{"formula": "AgNi₂Sn", "sg": "Fm-3m, cubic", "xc": "r2SCAN", "formation enthalpy [eV/atom]": -0.01}